{"formula": "CaInVF6", "sg": "P312", "case": "+2% uniaxial strain along [0001]", "xc": "TASK", "net magnetic moment μ [Bohr magnetons per atom]": 0.22}
{"formula": "CeCo3Pu4", "sg": "I4/mcm", "xc": "r2SCAN", "remark": "doubtful", "net magnetic moment μ [Bohr magnetons per atom]": 2.64}
{"formula": "MnPt7", "sg": "I4/mmm", "xc": "r2SCAN", "net magnetic moment μ [Bohr magnetons per atom]": 0.00}
{"formula": "orthorhombic CuO2Sr", "case": "-1% uniaxial strain along [010]", "xc": "r2SCAN", "net magnetic moment μ [Bohr magnetons per atom]": 0.25}
{"formula": "HfS3SeV", "sg": "Pm", "xc": "rVV10", "net magnetic moment μ [Bohr magnetons per atom]": 0.17}
{"formula": "VTe (vanadium monotelluride)", "sg": "Cmcm", "case": "-1% biaxial strain in the (001) plane", "xc": "HSE06", "net magnetic moment μ [Bohr magnetons per atom]": 0.00}
{"formula": "Mn2Zn3Zr", "sg": "P4/mmm", "case": "-3% biaxial strain in the (001) plane", "xc": "N12", "net magnetic moment μ [Bohr magnetons per atom]": 0.00}
{"formula": "Cu4Hg5Mn", "sg": "P4/mmm", "case": "+1.2% biaxial strain in the (001) plane", "xc": "OFR2", "net magnetic moment μ [Bohr magnetons per atom]": 0.40}
{"formula": "As2Cr3O2Pb2", "sg": "I-4m2", "case": "-1% biaxial strain in the (001) plane", "xc": "r2SCAN", "remark": "doubtful: it relaxed to a cell whose proportions differ from the given one's by over 8%", "net magnetic moment μ [Bohr magnetons per atom]": 0.37}
{"formula": "ErP (erbium phosphide)", "sg": "Fm-3m", "xc": "WC", "remark": "not the ground state; doubtful: the run may have ended in a false, metastable or unconverged electronic or spin state", "net magnetic moment μ [Bohr magnetons per atom]": 1.39}
{"formula": "Sr3RuFe2O9", "sg": "P-3m1", "xc": "GAM", "net magnetic moment μ [Bohr magnetons per atom]": 0.75}
{"formula": "BaLaMn2S5", "sg": "P4/mmm", "case": "at 8 GPa", "xc": "PBEsol", "net magnetic moment μ [Bohr magnetons per atom]": 0.72}